First-principles data

* GdNi2P2 [I4/mmm]: DFT (r2SCAN) largest local moment 7.03 Bohr magnetons, volume magnetization μ_0M 0.00 T, absolute value of the spin polarization at E_F 0.00 %, energetic preference for ferromagnetism over the lowest-lying alternative ordering -5 meV per magnetic atom
* Sc5AsTe5 [C2/m], neutral Va_Te center: r2SCAN+rVV10 change in total supercell magnetisation on introducing a vacancy 1.3 Bohr magnetons
* B2 ScAg [Pm-3m], no spin: DFT (r2SCAN) mass density 6.37 g/cm³, cohesive energy E_c 3.71 eV atom⁻¹, total density of states (TDOS) at E_F 0.683 per eV per atom
* MgSb2Se4 [C2/m]: hybrid DFT (HSE06) calculated min. direct gap 1.65 eV, calculated SOC-corrected band gap 1.49 eV
* Ca3Au2Bi2 [Cmmm]: HSE06 with spin-orbit coupling calculated VBM–CBM gap 0.00 eV
* Bi6O8Se [R-3]: evGW0 from r2SCAN smallest direct gap from eigenvalue self-consistent GW0 3.47 eV
* HfNb3C4 [Pm-3m]: PBEsol, harmonic lowest zone-centre optic phonon wavenumber calculated with PBEsol (negative when imaginary) 183 cm⁻¹, PBEsol maximum zone-center phonon frequency without the nonanalytic term 643 cm⁻¹, minimum phonon wavenumber over wave vectors that double the unit cell (DFT-PBEsol, negative when imaginary) 79 cm⁻¹, PBEsol frequency of the most unstable phonon mode (negative, or 0 if no mode is unstable) 0 cm⁻¹, upper edge of the PBEsol phonon spectrum 725 cm⁻¹, mean vibrational frequency calculated with the PBEsol functional 382 cm⁻¹
* Cr3Si-type Nb3Pt (1 1 1) surface: DFT (PBEsol) work function φ 3.98 eV
* BaNd2CoO5 [Immm], neutral Va_O center, at the O-rich extreme: r2SCAN+U energy of formation 5.46 eV
* Au3Te6Se4 [P-1]: r2SCAN+rVV10 mass density 7.73 g/cm³, ΔE vs. competing phases -53 meV atom⁻¹, cohesive energy E_c 2.97 eV atom⁻¹, total density of states (TDOS) at E_F 0.28 per eV per atom
* Dy2AsSe [Pmmn]: r2SCAN+rVV10 (remark: 4f moments left out) magnetic moment 0.00 μ_B/atom
* TlNiS [P21/c]: r2SCAN+rVV10 calculated VBM–CBM gap 0.00 eV